First-principles data

- an O vacancy in amorphous InGaZnO4 of low density (5.24 g/cm³), 168-atom sample no. 6: r²SCAN + transition-state theory (remark: a learned potential made the glass; not checked against measurements; corrected for the glass's own relaxation) Ea from an Arrhenius fit of the defect diffusivity over 100–400 °C, charge state +2 1.61 eV, log10 of the diffusion prefactor in cm²/s (charge +2, 100 to 400 °C) -1.4